Calculated properties

GGA-PBEsol gives CsKCd2Cl4Br2 in I4/mmm (remark: doubtful: the cell and its end members may not have kept one structure) an energy of mixing from CsCdCl2Br and KCdCl2Br in the P4/mmm structure of 0.745 meV/atom.